DFT results

crystal	functional	remark	result
Pm-3m Fe4N(100) on P4/nmm LaCuOS(001)	r2SCAN+rVV10	this method failed a lab check: work of separation	work of separation W_sep 2.05 J m⁻²
W2C(010) (Pbcn)/KLuS2(10-14) (R-3m) interface	r2SCAN+rVV10	this method failed a lab check: work of separation	work of separation W_sep 1.58 J m⁻²
Ti3Pd5 on Si(111)	r²SCAN	-	interfacial energy σ -0.16 J m⁻²
Ir(100) (Fm-3m)/CaSe(100) (Fm-3m) interface	r2SCAN+rVV10	-	d_min (film–substrate) 2.71 angstrom; interface dipole potential 2.67 eV
CuAl2 on H-terminated diamond(001)	r2SCAN with HSE06 band edges	this method failed its lab check	Schottky barrier Φn 4.94 eV; Schottky barrier Φp 0.36 eV
Ru2P on AlAs(001)	r²SCAN	-	interfacial energy σ 1.01 J m⁻²
NaInSe2(10-14) (R-3m)/Ga2Te5(101) (I4/m) heterojunction	r2SCAN+rVV10 with HSE06 band edges	-	valence band offset Ev(NaInSe2) − Ev(Ga2Te5) -1.11 eV; conduction band offset Ec(NaInSe2) − Ec(Ga2Te5) -0.82 eV
InSe/CdPSe3 bilayer	r2SCAN+rVV10 with HSE06 band edges	this method failed a lab check: barrier for holes	valence band offset Ev(CdPSe3) − Ev(InSe) 0.223 eV